PBEsol run on ThSbS [P4/nmm, no. 129], on the lattice of ThSbSe (remark: without LO-TO splitting) finished: highest zone-center phonon = 228 cm⁻¹
r2SCAN run on AlIn₂Sb₃ [Imm2, no. 44], on the lattice of Ga2AlSb3 (remark: without LO-TO splitting) finished: highest zone-center phonon = 356 cm⁻¹
MACE-MPA-0+D3(BJ) (machine-learned potential) run on CdCl2-type NiCl₂, -4.5% biaxial strain in the (0001) plane (remark: without LO-TO splitting) finished: highest zone-center phonon = 271 cm⁻¹
LDA run on ordered Si₀.₅Ge₀.₂₅Sn₀.₂₅ [Pmm2, no. 25] (remark: without LO-TO splitting) finished: highest zone-center phonon = 453 cm⁻¹